DFT results

Compound  Space group  Case  Theory  Remark  Result
ZnGaInO$_4$  #10  complex of aluminum incorporated on the gallium sublattice and magnesium incorporated on the zinc sublattice, 0 charge state, Ga and Zn arranged in ordered rows  r²SCAN  such values missed their lab check, which had only other elements  initial-state Ga 2p core-level binding energy shift relative to the pristine crystal for an atom 2.6 Å from the defect center 0.09 eV; initial-state Ga 2p core-level binding energy shift relative to the pristine crystal for an atom 3.5 Å from the defect center 0.07 eV; initial-state Zn 2p core-level binding energy shift relative to the pristine crystal for an atom 3.6 Å from the defect center 0.05 eV; Zn 2p ΔBE (initial state, defective minus perfect crystal, 2-atom average at 4.3 Å from the defect center) 0.06 eV
cubic GaP  -  vacant phosphorus site, defect charge of -1  r²SCAN  such values missed their lab check, which had only other elements  average initial-state Ga 2p core-level shift (CLS, binding-energy scale) from pristine bulk for 3 atoms in the shell 2.0 Å from the defect center, lower in value of the shell's 2 environments 0.07 eV; Ga 2p BE(defective) − BE(pristine), initial state only, single atom, higher-valued of 2 kinds of site at 2.0 Å from the defect centre 0.13 eV; P 2p ΔBE (initial state, defective minus perfect crystal, 4-atom average at 3.6 Å from the defect center) -0.19 eV; P 2p ΔBE (initial state, defective minus perfect crystal, 8-atom average at 3.9 Å from the defect center) -0.38 eV; Ga 2p ΔBE (initial state, defective minus perfect crystal, 4-atom average at 4.6 Å from the defect center) -0.40 eV
zinc-blende GaAs  #216  tin incorporated on the gallium sublattice, defect charge of +1  r²SCAN  such values missed their lab check, which had only other elements; one k-point can split like atoms by about 0.3 eV  Ga 2p ΔBE (initial state, defective minus perfect crystal, 11-atom average at 4.1 Å from the defect center) 0.25 eV
β-Ga$_2$O$_3$  #12  complex of carbon incorporated on the oxygen sublattice and a hydrogen interstitial, +1 charge state, on the oxygen site with 3 gallium neighbors between 1.84 and 1.94 Å  r²SCAN  such values missed their lab check, which had only other elements  initial-state Ga 2p core-level binding energy shift relative to the pristine crystal for an atom 3.4 Å from the defect center 0.01 eV; initial-state Ga 2p core-level binding energy shift relative to the pristine crystal for an atom 3.5 Å from the defect center 0.62 eV; initial-state Ga 2p BE shift vs. pristine bulk (one atom at 3.8 Å from the defect center, lower-valued of 2 distinct environments there) 0.54 eV; Ga 2p BE(defective) − BE(pristine), initial state only, single atom, higher-valued of 2 kinds of site at 3.8 Å from the defect centre 0.68 eV